Crystal; System; Functional; Remark; Result
amorphous In-Ga-Zn oxide (In:Ga:Zn = 1:1:4); O atom (neighbours Ga at 1.81 Å (which has 4 O), Zn at 1.92 Å (4 O), Zn at 1.95 Å (4 O)), defect-free, quenched sample 4, 1 eV broadening, energy scale calibrated to ZnO's measured peak; LAK with a full core hole on r2SCAN geometries; "not checked against measurements; a learned potential made the glass"; "σ_peak (O K-edge absorption, 1st of 3 peaks) 1.13 Mb; σ_abs at O K-edge peak 2 of 3 0.56 Mb; O K-edge absorption cross section at the 3rd of 3 peaks 0.39 Mb"
amorphous In-Zn-O with In:Zn = 1:3; O atom (neighbours Zn at 1.91 Å (which has 4 O), Zn at 1.93 Å (4 O), Zn at 2.00 Å (4 O), In at 2.11 Å (6 O)), quenched, defect-free, sample ID 3, 1 eV broadening applied, energy calibrant: measured ZnO peak; r2SCAN with half a core hole; "not checked against measurements; a learned potential made the glass"; "σ_peak (O K-edge absorption, 1st of 2 peaks) 0.73 Mb; σ_abs at O K-edge peak 2 of 2 1.41 Mb"
amorphous In-Ga-Zn-O (In:Ga:Zn = 1:3:2); O atom (neighbours Ga at 1.84 Å (which has 4 O), Ga at 1.85 Å (4 O), Zn at 1.97 Å (4 O)), quenched, defect-free, sample ID 2, 1 eV broadening applied, energy calibrant: measured ZnO peak; r2SCAN with half a core hole; "not checked against measurements; a learned potential made the glass"; "σ_peak (O K-edge absorption, 1st of 2 peaks) 1.47 Mb; σ_abs at O K-edge peak 2 of 2 1.22 Mb"
amorphous In-Ga oxide (In:Ga = 3:1); "O atom (of a hydroxyl; neighbours Ga at 1.93 Å (which has 4 O), In at 2.23 Å (6 O); H at 0.980 Å; 0.98 Å from the defect) at interstitial H (charge +1; as a hydroxyl; nearest metals Ga at 2.5 Å, In at 2.7 Å, Ga at 2.9 Å, Ga at 3.2 Å and In at 3.2 Å), 1 eV broadening, energy scale calibrated to ZnO's measured peak"; LAK with a full core hole on r2SCAN geometries; "not checked against measurements; a learned potential made the glass"; O K-edge peak absorption cross section (single peak) 1.58 Mb
low-density non-crystalline InGaZnO₄ (mass density 5.53 g/cm³); O atom (neighbours Ga at 1.80 Å (which has 4 O), Zn at 1.99 Å (4 O), In at 2.17 Å (5 O)), quenched, defect-free, sample ID 4, 1 eV broadening applied, energy calibrant: measured ZnO peak; r2SCAN with half a core hole; "not checked against measurements; a learned potential made the glass"; "σ_peak (O K-edge absorption, 1st of 3 peaks) 0.81 Mb; σ_abs at O K-edge peak 2 of 3 0.82 Mb; O K-edge absorption cross section at the 3rd of 3 peaks 0.95 Mb"
amorphous In-Ga-Zn oxide (In:Ga:Zn = 3:1:2); "O atom (neighbours Ga at 1.87 Å (which has 4 O), In at 2.17 Å (5 O), In at 2.21 Å (6 O); 2.96 Å from the defect) at an O vacancy (charge 0; the missing O was bonded to 1 In, 1 Ga and 2 Zn; nearest metals Ga at 1.7 Å, Zn at 1.8 Å, Zn at 1.9 Å, In at 2.6 Å and Ga at 3.3 Å), 1 eV broadening, energy scale calibrated to ZnO's measured peak"; r2SCAN with a full core hole; "not checked against measurements; a learned potential made the glass"; "σ_peak (O K-edge absorption, 1st of 2 peaks) 0.91 Mb; σ_abs at O K-edge peak 2 of 2 0.91 Mb"
amorphous In-Ga-Zn-O (In:Ga:Zn = 4:2:3); "O atom (neighbours Zn at 1.93 Å (which has 4 O), Zn at 2.06 Å (4 O), Zn at 2.07 Å (4 O), In at 2.18 Å (5 O); 2.58 Å from the defect) at an O vacancy (charge +2; the missing O was bonded to 2 In and 2 Zn; nearest metals In at 2.2 Å, Zn at 2.3 Å, Zn at 2.4 Å, In at 2.5 Å and In at 3.4 Å), 1 eV broadening, energies calibrated against the measured ZnO peak"; LAK with a full core hole on r2SCAN geometries; "not checked against measurements; a learned potential made the glass"; "σ_peak (O K-edge absorption, 1st of 2 peaks) 0.99 Mb; σ_abs at O K-edge peak 2 of 2 0.72 Mb"
amorphous In-Ga-Zn oxide (In:Ga:Zn = 1:2:1); O atom (neighbours Ga at 1.86 Å (which has 5 O), In at 2.08 Å (5 O), In at 2.08 Å (5 O)), defect-free, quenched sample 2, 1 eV broadening, energy scale calibrated to ZnO's measured peak; LAK with a full core hole on r2SCAN geometries; "not checked against measurements; a learned potential made the glass"; "σ_peak (O K-edge absorption, 1st of 5 peaks) 0.76 Mb; σ_abs at O K-edge peak 2 of 5 0.64 Mb; O K-edge absorption cross section at the 3rd of 5 peaks 0.72 Mb; peak absorption cross section σ_peak at the oxygen K edge (4th peak out of 5) 0.55 Mb; peak absorption cross section σ_peak at the oxygen K edge (5th peak out of 5) 0.42 Mb"
amorphous In₂O₃; "O atom (neighbours In at 2.08 Å (which has 5 O), In at 2.13 Å (5 O), In at 2.38 Å (6 O), In at 2.64 Å (6 O); 3.89 Å from the defect) at an O vacancy (charge 0; the missing O was bonded to 4 In; nearest metals In at 1.8 Å, In at 2.2 Å, In at 2.9 Å, In at 3.0 Å and In at 3.1 Å), 1 eV broadening, energies calibrated against the measured ZnO peak"; r2SCAN with a full core hole; "not checked against measurements; a learned potential made the glass; it may ionize in a larger cell; includes a lasting rearrangement of the glass"; "σ_peak (O K-edge absorption, 1st of 4 peaks) 0.92 Mb; σ_abs at O K-edge peak 2 of 4 0.70 Mb; O K-edge absorption cross section at the 3rd of 4 peaks 0.59 Mb; peak absorption cross section σ_peak at the oxygen K edge (4th peak out of 4) 0.40 Mb"
amorphous In-Ga-O with In:Ga = 1:1; "O atom (neighbours In at 2.04 Å (which has 6 O), In at 2.14 Å (5 O), In at 2.15 Å (7 O); 3.4 Å from the defect) at an O vacancy (charge 0; the missing O was bonded to 1 In and 2 Ga; nearest metals Ga at 1.4 Å, Ga at 1.6 Å, In at 2.6 Å, In at 3.8 Å and In at 3.9 Å), 1 eV broadening, energies calibrated against the measured ZnO peak"; LAK with a full core hole on r2SCAN geometries; "not checked against measurements; a learned potential made the glass"; "σ_peak (O K-edge absorption, 1st of 5 peaks) 1.21 Mb; σ_abs at O K-edge peak 2 of 5 0.66 Mb; O K-edge absorption cross section at the 3rd of 5 peaks 0.72 Mb; peak absorption cross section σ_peak at the oxygen K edge (4th peak out of 5) 0.46 Mb; peak absorption cross section σ_peak at the oxygen K edge (5th peak out of 5) 0.36 Mb"
amorphous In-Ga-Zn-O (In:Ga:Zn = 2:1:1); O atom (neighbours In at 2.17 Å (which has 6 O), In at 2.18 Å (5 O), In at 2.19 Å (5 O), In at 2.24 Å (6 O)), quenched, defect-free, sample ID 3, 1 eV broadening applied, energy calibrant: measured ZnO peak; r2SCAN with a full core hole; "not checked against measurements; a learned potential made the glass"; "σ_peak (O K-edge absorption, 1st of 5 peaks) 0.88 Mb; σ_abs at O K-edge peak 2 of 5 0.76 Mb; O K-edge absorption cross section at the 3rd of 5 peaks 0.84 Mb; peak absorption cross section σ_peak at the oxygen K edge (4th peak out of 5) 0.34 Mb; peak absorption cross section σ_peak at the oxygen K edge (5th peak out of 5) 0.34 Mb"
amorphous Ga₂O₃; O atom (neighbours Ga at 1.85 Å (which has 4 O), Ga at 1.85 Å (5 O), Ga at 2.08 Å (6 O)), quenched, defect-free, sample ID 1, 1 eV broadening applied, energy calibrant: measured ZnO peak; r2SCAN with half a core hole; "not checked against measurements; a learned potential made the glass"; "σ_peak (O K-edge absorption, 1st of 2 peaks) 1.52 Mb; σ_abs at O K-edge peak 2 of 2 0.88 Mb"
amorphous In-Zn-O with In:Zn = 1:1; O atom (neighbours Zn at 2.02 Å (which has 4 O), In at 2.11 Å (6 O), In at 2.14 Å (6 O), In at 2.19 Å (6 O)), quenched, defect-free, sample ID 3, 1 eV broadening applied, energy calibrant: measured ZnO peak; r2SCAN with half a core hole; "not checked against measurements; a learned potential made the glass"; O K-edge peak absorption cross section (single peak) 1.19 Mb
amorphous In-Ga-Zn-O (In:Ga:Zn = 4:1:1); O atom (neighbours In at 2.06 Å (which has 6 O), In at 2.08 Å (6 O), In at 2.11 Å (6 O)), quenched, defect-free, sample ID 3, 1 eV broadening applied, energy calibrant: measured ZnO peak; r2SCAN with half a core hole; "not checked against measurements; a learned potential made the glass"; "σ_peak (O K-edge absorption, 1st of 2 peaks) 0.76 Mb; σ_abs at O K-edge peak 2 of 2 1.13 Mb"
amorphous In-Ga-Zn-O (In:Ga:Zn = 3:1:1); O atom (neighbours In at 2.14 Å (which has 6 O), In at 2.18 Å (5 O), In at 2.18 Å (6 O), In at 2.21 Å (5 O)), quenched, defect-free, sample ID 1, 1 eV broadening applied, energy calibrant: measured ZnO peak; LAK with a full core hole on r2SCAN geometries; "not checked against measurements; a learned potential made the glass"; "σ_peak (O K-edge absorption, 1st of 3 peaks) 1.01 Mb; σ_abs at O K-edge peak 2 of 3 0.70 Mb; O K-edge absorption cross section at the 3rd of 3 peaks 0.36 Mb"
amorphous In-Ga-Zn oxide (In:Ga:Zn = 5:1:3); mean spectrum of 8 random O atoms, defect-free, quenched sample 4, 1 eV broadening, energy scale calibrated to ZnO's measured peak; LAK with a full core hole on r2SCAN geometries; "not checked against measurements; a learned potential made the glass"; "σ_peak (O K-edge absorption, 1st of 2 peaks) 0.92 Mb; σ_abs at O K-edge peak 2 of 2 0.75 Mb"
amorphous In-Ga-Zn oxide (In:Ga:Zn = 1:3:6); "O atom (neighbours Ga at 1.76 Å (which has 3 O), In at 2.08 Å (5 O), Zn at 2.11 Å (4 O); 3.23 Å from the defect) at an O vacancy (charge +2; the missing O was bonded to 2 Ga and 2 Zn; nearest metals Zn at 2.4 Å, Ga at 2.4 Å, Zn at 2.5 Å, Ga at 3.0 Å and Zn at 3.1 Å), 1 eV broadening, energy scale calibrated to ZnO's measured peak"; LAK with a full core hole on r2SCAN geometries; "not checked against measurements; a learned potential made the glass"; "σ_peak (O K-edge absorption, 1st of 4 peaks) 0.89 Mb; σ_abs at O K-edge peak 2 of 4 0.77 Mb; O K-edge absorption cross section at the 3rd of 4 peaks 0.62 Mb; peak absorption cross section σ_peak at the oxygen K edge (4th peak out of 4) 0.44 Mb"
amorphous In-Ga-Zn oxide (In:Ga:Zn = 2:1:2); mean spectrum of 8 random O atoms, defect-free, quenched sample 3, 1 eV broadening, energy scale calibrated to ZnO's measured peak; r2SCAN with a full core hole; "not checked against measurements; a learned potential made the glass"; O K-edge peak absorption cross section (single peak) 1.03 Mb
amorphous In-Ga-Zn-O (In:Ga:Zn = 5:1:6); "O atom (neighbours Ga at 1.87 Å (which has 4 O), Zn at 2.01 Å (4 O), In at 2.09 Å (5 O); 2.37 Å from the defect) at an O vacancy (charge +2; the missing O was bonded to 2 In and 1 Zn; nearest metals Zn at 2.1 Å, In at 2.4 Å, In at 2.4 Å, Zn at 3.0 Å and In at 3.3 Å), 1 eV broadening, energies calibrated against the measured ZnO peak"; r2SCAN with a full core hole; "not checked against measurements; a learned potential made the glass; includes a lasting rearrangement of the glass"; "σ_peak (O K-edge absorption, 1st of 3 peaks) 0.77 Mb; σ_abs at O K-edge peak 2 of 3 1.11 Mb; O K-edge absorption cross section at the 3rd of 3 peaks 0.44 Mb"
amorphous In-Ga-Zn-O (In:Ga:Zn = 1:1:2); O atom (neighbours Zn at 1.94 Å (which has 4 O), Zn at 2.10 Å (5 O), In at 2.18 Å (5 O), In at 2.30 Å (6 O)), quenched, defect-free, sample ID 3, 1 eV broadening applied, energy calibrant: measured ZnO peak; r2SCAN with a full core hole; "not checked against measurements; a learned potential made the glass"; "σ_peak (O K-edge absorption, 1st of 2 peaks) 0.78 Mb; σ_abs at O K-edge peak 2 of 2 1.17 Mb"